First-principles data

Y2Ir3Zn [R-3m], neutral Ir vacancy, 24-atom cell, from the pure elements
functional: SCAN
remark: doubtful: it includes the strain energy of another functional's geometry
formation energy: 2.3 eV

CaCu2Ga3 [P6/mmm], neutral Ga antisite on the Cu site (Ga_Cu), 36 atoms per supercell, pure elements as reference
functional: PET-OMat-S (machine-learned potential)
formation energy: 0.3 eV

Y6ScAlN8 [R-3m], neutral Sc antisite on the Y site (Sc_Y) (site 3 of 3), 48 atoms per supercell, pure elements as reference
functional: PBEsol
formation energy: -0.4 eV

Y4SiSe3 [I4/mmm], neutral Si antisite on the Se site (Si_Se) (site 2 of 2), 32 atoms per supercell, pure elements as reference
functional: r2SCAN+SOC
formation energy: 2.0 eV

MgCdZn2Te4 [Pm], neutral Zn antisite on the Cd site (Zn_Cd), 32 atoms per supercell, pure elements as reference
functional: LDA
remark: doubtful: it includes the strain energy of another functional's geometry
formation energy: 0.0 eV

Cu3Al [P6_3/mmc], neutral Cu-site vacancy (V_Cu), Al-rich environment, 24 atoms per supercell
functional: r2SCAN
formation energy: 0.8 eV

Al4NAs3 [C2], neutral As-site vacancy (V_As) (site 2 of 2), 48 atoms per supercell, pure elements as reference
functional: LDA
remark: doubtful: it includes the strain energy of another functional's geometry
formation energy: 1.5 eV

Nb6MnRh [Pm-3], neutral Rh antisite on the Nb site (Rh_Nb), 32 atoms per supercell, pure elements as reference
functional: MACE-MPA-0 (machine-learned potential)
formation energy: -0.2 eV